## SnSi8C (space group R3m), uniaxial strain ε = -2.4% along [11-20]
PET-OMat-S (machine-learned potential) results
energy relative to the unstrained cell: 3.957 meV/atom
uniaxial stress, positive in tension: -2.620 GPa

## NiTi (space group P-3), +1% uniaxial strain along [0001], other dimensions held
EAM (force field) results
remark: doubtful
energy relative to the unstrained cell: 1.082 meV/atom
uniaxial stress, positive in tension: 2.412 GPa

## Ta5Pd2 (space group I4/mmm), uniaxial strain ε = +2.4% along [100]
r²SCAN results
remark: doubtful
energy relative to the unstrained cell: 5.142 meV/atom

## InAl3P3Sb (space group Pmm2), -1% uniaxial strain along [001]
r²SCAN results
energy relative to the unstrained cell: 0.541 meV/atom
uniaxial stress, positive in tension: -0.719 GPa

## Zr4Ir2Co (space group R-3m), +2% biaxial strain in the (0001) plane
PET-OMat-S (machine-learned potential) results
energy relative to the unstrained cell: 7.424 meV/atom
mean in-plane stress, positive in tension: 3.213 GPa

## MnCo3Al2 (space group P-3m1), uniaxial strain ε = -1.5% along [0001]
PET-OMat-S (machine-learned potential) results
energy relative to the unstrained cell: 2.827 meV/atom
uniaxial stress, positive in tension: -5.319 GPa

## Ag3Al5 (space group Cm), biaxially strained by +2% in the (001) plane, cell otherwise fixed
EAM (force field) results
energy relative to the unstrained cell: 8.133 meV/atom
mean in-plane stress, positive in tension: 3.506 GPa

## Zn4Hg3Se3Te4 (space group R3m), (0001) plane strained biaxially by +1%
Stillinger-Weber (force field) results
energy relative to the unstrained cell: 1.343 meV/atom
mean in-plane stress, positive in tension: 0.771 GPa

## Ru4CoPtAl6 (space group P4/mmm), +1% biaxial strain in the (001) plane
PET-OMat-S (machine-learned potential) results
energy relative to the unstrained cell: 2.557 meV/atom
mean in-plane stress, positive in tension: 3.041 GPa

## ZrSnPt2Se8 (space group P1), +2% biaxial strain in the (001) plane, other dimensions held
rev-vdW-DF2 results
energy relative to the unstrained cell: 4.890 meV/atom
mean in-plane stress, positive in tension: 1.695 GPa

## In2Al3P5 (space group R3m), (10-10) plane strained biaxially by -1.5%
SevenNet-l3i5+D3(BJ) (machine-learned potential) results
energy relative to the unstrained cell: 4.363 meV/atom
mean in-plane stress, positive in tension: -2.127 GPa

## CaLa2Ni4Ga2 (space group C2/m), +2.25% shear strain between [001] and [010]
MACE-MPA-0 (machine-learned potential) results
energy relative to the unstrained cell: 0.754 meV/atom
shear stress: 0.554 GPa